Calculated properties

- Sc4RuPd3 [P4/mmm]: r2SCAN plasma energy 5.5 eV, root mean square Fermi speed 0.66 ×10⁶ m/s, states of both spins at Fermi level 0.45 per eV per atom, electron phonon coupling lambda 0.22, transport electron phonon coupling 0.27, phonon energy below which half of the transport coupling lies 10 meV
- Gd$_2$NBr$_3$ [P-1, no. 2], at 300 kelvin: r2SCAN+rVV10 cubic forces at classical thermal displacements percent of harmonic 16, four phonon percent of heat carrying phonons scattering 11, tunnelling percent of conductivity 25
- Y6PtO12 [R-3], at 600 K: r2SCAN lattice thermal conductivity 2.3 W/(m K), isotopically pure lattice thermal conductivity 2.3 W/(m K), lattice thermal conductivity in 100 nm grains 2.0 W/(m K), lattice thermal diffusivity 0.80 mm²/s, isochoric heat capacity 2.89 MJ/(m³ K), heat capacity weighted anharmonic linewidth percent of frequency 5.4
- WSc$_2$O$_6$ [P321, no. 150], at 600 kelvin: r2SCAN cubic forces at classical thermal displacements percent of harmonic 21, four phonon percent of heat carrying phonons scattering 10, tunnelling percent of conductivity 37
- Ti2Se [Pnma], at 300 K: r2SCAN median free path (heat carriers) 43 nm, median speed (heat carriers) 3.2 km/s, median lifetime (heat carriers) 13 ps
- IrZnSr$_3$O$_6$ [C2/c, no. 15]: r2SCAN nearest neighbours (Ir–O) 1.99 Å, nearest neighbours (Zn–O) 2.07 Å, nearest neighbours (Sr–O) 2.45 Å
- AlAgSiSe$_4$ [I-4, no. 82], at 600 kelvin: r2SCAN+rVV10 lattice thermal conductivity 1.1 W/(m K), isotopically pure lattice thermal conductivity 1.1 W/(m K), lattice thermal conductivity in 100 nm grains 0.80 W/(m K), lattice thermal diffusivity 0.63 mm²/s, isochoric heat capacity 1.67 MJ/(m³ K), heat capacity weighted anharmonic linewidth percent of frequency 4.6
- Zn2GeS4 [I-42m], at 600 K: r2SCAN frequency below which heat is carried (50%) 47 cm-1, frequency below which heat is carried (90%) 78 cm-1
- BeCu$_2$SiSe$_4$ [I-42m, no. 121]: r2SCAN mean on site force constant (Cu) 76 N/m, mean on site force constant (Be) 95 N/m, mean on site force constant (Si) 215 N/m, mean on site force constant (Se) 156 N/m
- α-Eu$_2$GeS$_4$: r2SCAN and HSE06 largest shear thickness coupling k2 3.7 %, largest clamped film e31f 0.29 C/m², largest harvesting figure 0.72 GPa
- Cs2Li14Pb3O14 [Immm]: r2SCAN (remark: without LO-TO splitting) highest zone-center phonon 664 cm-1
- Ca5Ge3 [I4/mcm], electrons: HSE06 + SOC highest power factor over relaxation time (300 K) 2.0 ×10¹⁰ W/(m K² s), highest power factor over relaxation time (600 K) 7.2 ×10¹⁰ W/(m K² s), highest power factor over relaxation time (900 K) 14 ×10¹⁰ W/(m K² s)
- K2Sc2SnS6 [C2/m], at 300 K: r2SCAN+rVV10 median free path (heat carriers) 23 nm, median speed (heat carriers) 2.8 km/s, median lifetime (heat carriers) 7.4 ps
- U$_3$O$_8$ [Cmcm, no. 63]: r2SCAN+U rms displacement at 298 K (U, a) 0.067 Å, rms displacement at 298 K (U, b) 0.055 Å, rms displacement at 298 K (U, c) 0.057 Å, rms displacement at 298 K (O, a) 0.114 Å, rms displacement at 298 K (O, b) 0.105 Å, rms displacement at 298 K (O, c) 0.111 Å
- Cu$_2$Ba$_2$S$_3$ [C2/m, no. 12], hole transport: r2SCAN + SOC (remark: The undoped crystal's own electrons and holes change the coefficient by 10 μV/K or more up to 10¹⁸ per cm³ at 600 K and up to 10¹⁹ at 900 K, and the second set's often at heavier doping and lower temperature too. Those values, of which some even have their sign reversed, hang on the gap, and on giving electrons and holes the same relaxation time. r2SCAN usually makes a gap too narrow. HSE06 gives these bands a gap of 1.49 eV) highest power factor over relaxation time (with a coefficient of at least 100 microvolt per K, 300 K) 8.8 ×10¹⁰ W/(m K² s)
- Hf$_4$Ca$_4$O$_{11}$ [Pm, no. 6], electron carriers: HSE06 + SOC highest power factor over relaxation time (300 K) 5.3 ×10¹⁰ W/(m K² s), highest power factor over relaxation time (600 K) 14 ×10¹⁰ W/(m K² s), highest power factor over relaxation time (900 K) 23 ×10¹⁰ W/(m K² s)
- mozartite CaMnSiO$_5$H: r2SCAN+U and HSE06 elastic constant (C44) 61.1 GPa, elastic constant (C55) 72.7 GPa, elastic constant (C66) 50.4 GPa
- tetragonal BiOI, electron carriers: HSE06 + SOC Seebeck coefficient at 900 K (doping 1e+18 per cm³) -554 μV/K, Seebeck coefficient at 900 K (doping 1e+19 per cm³) -356 μV/K, Seebeck coefficient at 900 K (doping 1e+20 per cm³) -165 μV/K, Seebeck coefficient at 900 K (doping 1e+21 per cm³) -74 μV/K
- MnCaBaSe$_3$ [Cmcm, no. 63]: r2SCAN+rVV10 (remark: has imaginary modes) most imaginary phonon frequency -17 cm-1, highest phonon frequency 265 cm-1, highest longitudinal phonon frequency at gamma 265 cm-1
- AgNa$_3$O$_2$ [Ibam, no. 72]: r2SCAN nearest neighbours (Ag–O) 2.09 Å, nearest neighbours (Na–O) 2.35 Å
- K$_3$B$_{12}$H$_{12}$I [R-3m, no. 166], electron carriers: HSE06 + SOC Seebeck coefficient at 900 K (doping 1e+18 per cm³) -530 μV/K, Seebeck coefficient at 900 K (doping 1e+19 per cm³) -333 μV/K, Seebeck coefficient at 900 K (doping 1e+20 per cm³) -153 μV/K
- Ba$_2$TeSe [Pmmn, no. 59], hole transport: r2SCAN + SOC highest power factor over relaxation time (300 K) 8.8 ×10¹⁰ W/(m K² s), highest power factor over relaxation time (600 K) 24 ×10¹⁰ W/(m K² s), highest power factor over relaxation time (900 K) 38 ×10¹⁰ W/(m K² s)
- AlSbO$_4$ [I4$_1$md, no. 109]: r2SCAN rms displacement along one axis at 298 K (Al) 0.058 Å, rms displacement along one axis at 298 K (Sb) 0.047 Å, rms displacement along one axis at 298 K (O) 0.065 Å
- In$_2$Zn$_3$S$_6$ [P3m1, no. 156]: r2SCAN+rVV10 and r2SCAN (remark: signs depend on the cell's orientation) piezoelectric strain coefficient (d15) -6.4 pC/N, piezoelectric strain coefficient (d22) -0.4 pC/N, piezoelectric strain coefficient (d31) 0.9 pC/N, piezoelectric strain coefficient (d33) -8.2 pC/N